| Formula | Symmetry | System | Functional | Relative change in the (0001) interplanar spacing [%] |
|---|---|---|---|---|
| ordered HfS0.5Se1.5 | P-3m1, no. 164 | -2% biaxial strain in the (0001) plane | PBE+D3(BJ) | 0.774 |